| formula | case | functional | manganese solute magnetic moment [μ_B] |
|---|---|---|---|
| Mn at the Σ9 (221)[1-10] symmetric tilt grain boundary in fcc Ir | substituting for Ir, 4.51 solute atoms per nm² | PBEsol | 2.84 |